First-principles data

Q: What does HSE06 + spin-orbit coupling give for the InP0.625As0.375/Zn0.125Cd0.6875Mg0.1875Se heterojunction, strained to GaSb (110) (remark: this method failed a lab check: barrier for electrons)?
A: The conduction band offset E_c(Zn0.125Cd0.6875Mg0.1875Se) − E_c(InP0.625As0.375) is 0.362 eV.

Task: estimate the HSE06 + spin-orbit coupling result for the Al0.3125Ga0.6875As0.4375P0.5625/Al0.5Ga0.5As0.8125P0.1875 heterojunction, strained to GaAs (001).
Answer: conduction band offset E_c(Al0.5Ga0.5As0.8125P0.1875) − E_c(Al0.3125Ga0.6875As0.4375P0.5625) 0.0980 eV, valence band offset E_v(Al0.3125Ga0.6875As0.4375P0.5625) − E_v(Al0.5Ga0.5As0.8125P0.1875) -0.00294 eV, theoretical E_g(Al0.3125Ga0.6875As0.4375P0.5625) 1.82 eV and theoretical E_g(Al0.5Ga0.5As0.8125P0.1875) 1.91 eV